Calculated properties

isolated Ni⁰–I⁰ atom pair, lowest electronic state found, head-on collision, by centre-of-mass energy; scalar-relativistic LDA (remark: not checked against measurements); r_min(E = 1 eV): 1.719 Å; r_min(E = 3 eV): 1.658 Å; r_min(E = 10 eV): 1.520 Å; r_min(E = 30 eV): 1.331 Å; r_min(E = 100 eV): 1.084 Å; r_min(E = 300 eV): 0.865 Å
gas-phase reaction SiCl2(CH3)2 → SiCl2CH3 + CH3; RPBE//PBE0-D3(BJ) (remark: not checked against measurements); ΔrH(298 K): 337.8 kJ/mol
hexagonal lanthana, O-site P (PO), on the 2d site with 4 La + 3 O neighbours at a mean 2.60 Å; hybrid DFT (HSE06); shortest P–O bond length, q = +5: 1.59 Å; P off-site displacement, q = +5: 0.76 Å; shortest P–La bond length, q = -1: 2.66 Å; P off-site displacement, q = -1: 0.42 Å
gas-phase dissociative electron attachment e⁻ + WPhCl5 → WCl5 + Ph⁻; r²SCAN-D4//ωB97X-D3(BJ) (remark: not checked against measurements); thermochemical threshold at 0 K: 0.67 eV